Calculations on the (100) surface plane of Eu-Rh compound EuRh2 [Fd-3m, no. 227] (top layer a half layer of Rh, then Eu) with r²SCAN yield a surface energy of 1.6 J/m2.
With r²SCAN, we obtain for a RbNTeO3F4(100) slab [P-1, no. 2] (top layer O, then O, a half layer of N2F4 and Rb) a surface energy of 0.2 J/m2.
With r2SCAN+rVV10, we obtain for a SnGeTe2(10-11) slab [R-3m, no. 166] (top layer a half layer of Ge, then Te) a surface energy of 0.4 J/m2.
Calculations on the (0001) surface plane of zirconium tin sulfide (Zr5Sn3S) [P6_3/mcm, no. 193] (top layer a half layer of Zr2S, then Zr3Sn3) with r²SCAN yield a surface energy of 1.5 J/m2.